With DFT-r2SCAN, we obtain for WCrB2 [I41md] an enthalpy of formation of -0.39 eV/atom.
With BEEF-vdW, we obtain for BaPtGe3 [I4mm] (remark: doubtful: it includes the strain energy of another functional's geometry) an enthalpy of formation of -0.60 eV/atom.
Calculations on CsMgH3 [R-3m] with AM05 (remark: doubtful: it includes the strain energy of another functional's geometry) yield an enthalpy of formation of -0.20 eV/atom.
Calculations on HfVSe4 [P2_1/m] with HSE06+D3(BJ) (remark: doubtful: it includes the strain energy of another functional's geometry) yield an enthalpy of formation of -1.14 eV/atom.
With DFT-HSE06, we obtain for Sn5Te6 [C2/m] (remark: doubtful: it includes the strain energy of another functional's geometry) an enthalpy of formation of -0.22 eV/atom.
Calculations on Na2CdSTe [P3m1] with r²SCAN+SOC (remark: doubtful: it includes the strain energy of another functional's geometry) yield an enthalpy of formation of -1.02 eV/atom.
Calculations on AgGaS2 [Pmn21] with PET-OMat-S (machine-learned potential) yield an enthalpy of formation of -0.42 eV/atom. As measured, AgGaS2 (I-42d) has a formation enthalpy of -302.8 kJ/mol (298 K, EMF).
Calculations on MgPt3Ga3 [R-3] with DFT-r2SCAN yield an enthalpy of formation of -0.71 eV/atom.
With DFT-r2SCAN, we obtain for Ga4BP5 [R3m] an enthalpy of formation of -0.36 eV/atom.
Calculations on η-carbide Nb3Cr3C with DFT-HSE06 yield an enthalpy of formation of 0.19 eV/atom.
Calculations on SrCa3Pt [Pm-3m] with DFT-r2SCAN yield an enthalpy of formation of -0.48 eV/atom.
Calculations on LaAgW2O8 [I-4] with DFT-HSE06 yield an enthalpy of formation of -2.30 eV/atom.
With DFT (LDA), we obtain for Ti2MoAu [Fm-3m] (remark: doubtful: it includes the strain energy of another functional's geometry) an enthalpy of formation of -0.31 eV/atom.
With DFT-PBEsol, we obtain for Zn3Al2Se6 [R3] an enthalpy of formation of -0.73 eV/atom.
Calculations on Fe8S4TeSe3 [I4mm] with PET-OMat-S (machine-learned potential) (remark: doubtful: it includes the strain energy of another functional's geometry) yield an enthalpy of formation of -0.37 eV/atom.
Calculations on RbCaCl3 [P4/mbm] with PET-MAD-S 1.6 (machine-learned potential) yield an enthalpy of formation of -2.59 eV/atom.
With SCAN+rVV10, we obtain for a two-dimensional crystal of NbNi2Te2Se [P2_1/m] (1 monolayer) (remark: doubtful: it includes the strain energy of another functional's geometry) an enthalpy of formation of -0.40 eV/atom.
With DFT-PBEsol, we obtain for MnP-type NiGe an enthalpy of formation of -0.38 eV/atom.
Calculations on a sheet of CoTeMoO6 [P21212] (1 layer) with rVV10 (remark: not the ground state) yield an enthalpy of formation of -1.47 eV/atom.
Calculations on CsIrS2 [P6_3/mmc] with DFT-PBEsol yield an enthalpy of formation of -0.75 eV/atom.
With DFT-HSE06, we obtain for NiSiP2 [P3m1] (remark: doubtful: it includes the strain energy of another functional's geometry) an enthalpy of formation of -0.25 eV/atom.
With DFT-HSE06, we obtain for Ca2LaZn3 [P4/mmm] (remark: doubtful: it includes the strain energy of another functional's geometry) an enthalpy of formation of -0.24 eV/atom.
Calculations on HgGeS [P3m1] with DFT-HSE06 (remark: doubtful: it includes the strain energy of another functional's geometry) yield an enthalpy of formation of -0.12 eV/atom.
With SevenNet-l3i5+D3(BJ) (machine-learned potential), we obtain for Te2SeO7 [Pmn2_1] an enthalpy of formation of -0.89 eV/atom.